First-principles data

r²SCAN+rVV10 predicts that intact Ga–O bond near the amorphous HfO2/amorphous InGa3Zn2O8 interface (1.6 Å into the amorphous InGa3Zn2O8 from interface 2, total charge 0, reaction: among the atoms of Ga-O + H2, a step that breaks Ga-O, In-O, In-O, Hf-O, Hf-H and H-H and forms In-H, O-Hf and O-H) (remark: one path at one site in one model; the reactants have a lower arrangement; not checked against measurements) has an initial-state energy on the reaction path, measured from the bare neutral site and isolated H2 of 0.73 eV.